Simulation summary

Within HISS, a Pd atom occupying a Sn lattice site in rutile tin dioxide in P4₂/mnm (net spin 0 μB at charge 0 and 1 μB at charge -1) (remark: this method missed its lab check) is found to have an E(-1/0) - E_VBM of 3.14 eV and an E_CBM - E(-1/0) of 0.91 eV.
A substitutional Rh atom in diamond (carbon) (net spin 0 μB at charge +1 and 1 μB at charge 0) was studied in HSE06, where its E(0/+1) - E_VBM equals 2.87 eV and its E_CBM - E(0/+1) equals 2.42 eV.
Within dielectric-dependent range-separated hybrid r2SCAN, P substitutional at the O site of freestanding single-layer BiOCl (remark: one charge is never the lowest in HSE06 (negative U); such values missed their lab check) is found to have an E(0/+1) - E_VBM of 3.68 eV, an E_CBM - E(0/+1) of 1.25 eV, a Fermi-level position of the +1/0 charge-state transition, with the vacuum level as zero of -5.13 eV, an E(-1/0) - E_VBM of 2.16 eV, an E_CBM - E(-1/0) of 2.77 eV and a Fermi-level position of the 0/-1 charge-state transition, with the vacuum level as zero of -6.64 eV.
The C interstitial in zinc-blende indium antimonide in F-43m was studied in r2SCAN+rVV10 with HSE06 band edges (remark: an unsure finite-size correction; a lower state may be missing; spin-orbit coupling matters here, and is left out; this method missed its lab check), where its E(0/+1) - E_VBM equals 0.30 eV and its E_CBM - E(0/+1) equals 0.07 eV.
The Ge vacancy in α-quartz germania (net spin 0 μB at charge -2 and 1 μB at charge -3, in a metastable form at charge -2) was studied in DD-r2SCAN (remark: one charge is never the lowest (negative U); an unsure charge correction), where its E(-3/-2) - E_VBM equals 5.80 eV and its E_CBM - E(-3/-2) equals 2.02 eV.
The Pt interstitial in AlGa₇As₈ in F-43m (an ordered alloy) was studied in r2SCAN with HSE06 band edges (remark: a lower state may be missing; spin-orbit coupling matters here, and is left out; less sure for a partly filled d or f shell), where its E(0/+1) - E_VBM equals 0.16 eV and its E_CBM - E(0/+1) equals 1.33 eV.
Nb on Al's site in α-AlF3 in R-3c was studied in DD-RSH-CAM (remark: less sure for a partly filled d or f shell; the host's gap may be too wide), where its E(+1/+2) - E_VBM equals 6.17 eV, its E_CBM - E(+1/+2) equals 9.35 eV, its E(0/+1) - E_VBM equals 8.78 eV, its E_CBM - E(0/+1) equals 6.75 eV, its E(-1/0) - E_VBM equals 12.04 eV and its E_CBM - E(-1/0) equals 3.49 eV.
Fe on Al's site in InAl3As4 in P-43m (an ordered alloy) was studied in HSE06 (remark: less sure for a partly filled d or f shell; this method missed its lab check), where its E(-1/0) - E_VBM equals 0.66 eV and its E_CBM - E(-1/0) equals 1.50 eV.
W on Sc's site in cubic Sc2O3 in Ia-3 (on the 8a site with 6 O neighbours at a mean 2.12 Å) was studied in r2SCAN with HSE06 band edges (remark: spin-orbit coupling matters here, and is left out; less sure for a partly filled d or f shell; a charge may not be stable; the host's gap may be too narrow), where its E(-2/-1) - E_VBM equals 5.64 eV and its E_CBM - E(-2/-1) equals 0.06 eV.
Within dielectric-dependent range-separated hybrid r2SCAN, an adatom of Al on free-standing monolayer 2H-WSe2 (remark: a charge is only barely stable; such values missed their lab check) is found to have an E(-1/0) - E_VBM of 2.44 eV, an E_CBM - E(-1/0) of 0.14 eV and a Fermi-level position of the 0/-1 charge-state transition, with the vacuum level as zero of -3.33 eV.
A Mn atom occupying an Al lattice site in w-aluminum nitride (net spin 2 μB at charge +2 and 3 μB at charge +1) was studied in r²SCAN (remark: this method missed its lab check), where its E(+1/+2) - E_VBM equals 0.60 eV and its E_CBM - E(+1/+2) equals 4.30 eV.
Within HISS, a Si atom occupying an Y lattice site in bixbyite yttria (on the Y site with 6 O neighbours at a mean 2.28 Å, net spin 1 μB at charge +2 and 0 μB at charge +1) (remark: this method missed its lab check) is found to have an E(+1/+2) - E_VBM of 1.23 eV and an E_CBM - E(+1/+2) of 5.19 eV.